Formula  Symmetry  System  Method  Remark  Result
HfAl  Cmcm, no. 63  off-center Cl on the Hf site  RPBE + defect scattering theory  not checked against measurements  Δρ_0,avg/c in the dilute limit 38.5 μΩ cm per at.%
freestanding Hf0.5Zr0.5O2 membrane with (110) faces and 6 cation layers, derived from the tetragonal P42/nmc polymorph  -  indexed on a 3.6 × 3.6 × 5.2 Å cell, Hf and Zr in alternate planes, bare  r2SCAN+rVV10  not checked against measurements; it may have no barrier to the lower form; only metastable  mean bond distance from surface O to its 2 nearest-neighbor cations 2.04 Å; Bader partial charge averaged over surface oxygen atoms bridging 2 cations -1.27 e; mean bond distance from surface O to its 4 nearest-neighbor cations 2.25 Å; Bader partial charge averaged over surface oxygen atoms bridging 4 cations -1.34 e
amorphous InGaZnO4 (cooled at 270 K/ps)  -  O atom (bonded to 1 In, 1 Ga and 1 Zn; to 2 In and 1 Ga without the defect; 2.22 Å from the defect) at an O vacancy holding one H (charge +1; as H on metal; the missing O was bonded to 1 In and 3 Zn; nearest metals Zn at 1.9 Å, Zn at 2.3 Å, In at 2.6 Å, Zn at 2.9 Å and Ga at 3.2 Å)  LAK on r2SCAN geometries  such values missed their lab check; a learned potential made the glass; includes a lasting rearrangement of the glass  ¹⁷O NMR quadrupolar coupling parameter C_Q 3.60 MHz
amorphous WO3 with an OH density of 4.1 nm⁻², as a model of native W oxide  -  reaction OH* + BuSH → SBu* + H2O (BuSH = butanethiol), 1.46 nm² cell  optB88-vdW//r2SCAN+rVV10  not checked against measurements; one patch of a glass that a learned potential made  reaction energy to the fully separated products, referenced to the separated reactants -0.24 eV
hydroxylated α-Al2O3(0001), with 15.3 bridging OH per nm²  -  band of the Al-O stretch of OH bonded to two Al (mixed with the motion of the slab's own bonds; 3 modes per cell) at the reacting site after the step O-H* + HfI4 → O-HfI3* + HI, 1.4 nm² cell  r2SCAN+rVV10  the product may have lower forms  d_avg of the bonds involved in the stretching mode 1.806 Å; Cartesian interatomic force constant along the bond 11.6 eV/Å²
surface decomposition of Co(CO)* to Co* + CO* on the mixed Co/Si termination of CoSi(100)  -  -  harmonic transition-state theory on r2SCAN+rVV10//rev-vdW-DF2  the same calculation in rev-vdW-DF2 missed its lab check on barriers; the energy of spin polarization is rev-vdW-DF2's; no saddle, as the path falls straight to the products; the slab's lower magnetic state isn't used  base-10 logarithm of the forward reaction rate constant in s⁻¹ at 200 °C 8.2; base-10 logarithm of the forward reaction rate constant in s⁻¹ at 300 °C 8.9; base-10 logarithm of the forward reaction rate constant in s⁻¹ at 400 °C 9.3; 300 °C reverse rate constant per site at unit coverages, log10(k/s⁻¹) 10.0
hydroxylated monoclinic ZrO2(-111), with 4.5 bridging OH per nm²  -  tetrakis(dimethylamido)hafnium adsorbed on a full inhibitor layer of butanethiol (bound by BuSH + OH* → C4H9S* + H2O; 3.0 per nm²), less one molecule per cell,, 1.33 nm² cell  ωB97M-V//r2SCAN+rVV10  not checked against measurements  adsorption energy for molecular (undissociated) adsorption, negative if favorable -1.80 eV
amorphous In-Zn-O with In:Zn = 5:1  -  hydroxyl's O at interstitial H (charge -1; with two electrons trapped on metals)  LAK ΔSCF on r2SCAN geometries  a learned potential made the glass; most sites may ionize in a larger cell; most sites include a lasting rearrangement of the glass; most sites are probably less stable than at charge +1  1σ spread of the O 1s core-level binding-energy shift over 8 sites 0.40 eV